AlIn3SbN3 [R3m]
functional: MACE-MPA-0 (machine-learned potential)
K_0: 102 GPa

cubic CaAgZn2 [Fm-3m]
functional: PBE
lowest optical-branch frequency at the BZ center (negative for an imaginary mode): 109.7 1/cm

rhombohedral CdPbSe2 [R-3m]
functional: MACE-MPA-0 (machine-learned potential)
c44: 21.80 GPa
Hill-averaged Poisson ratio: 0.325
aggregate compressional wave velocity V_P: 3.183 km s⁻¹
transverse elastic wave velocity in the polycrystal: 1.619 km s⁻¹
θ_D from the mean sound velocity: 180.9 K

MnFe7B4 [Cmm2], -1.2% biaxial strain in the (001) plane
functional: PBEsol
largest Mn–ligand distance in the first coordination shell: 2.669 Å
perpendicular strain ε_⊥ along the (001) normal: 0.727 %

sinoite (Si2N2O), biaxially strained by +3.6% in the (010) plane, cell otherwise fixed
functional: PBEsol
computed minimum direct energy gap: 4.221 eV

orthorhombic Mg2Co3Ni3C2 [Pmmm]
functional: MACE-MPA-0 (machine-learned potential)
lowest optical-branch frequency at the BZ center (negative for an imaginary mode): 88.75 1/cm

cubic InB3Sb4 [P-43m]
functional: RPBE+D3
volume per atom: 22 Å3/atom

rhombohedral Al2InGaO6 [R3], uniaxial strain ε = +0.8% along [11-20]
functional: PET-OMAD-S+D3(BJ) (machine-learned potential)
volume per atom: 10 Å3/atom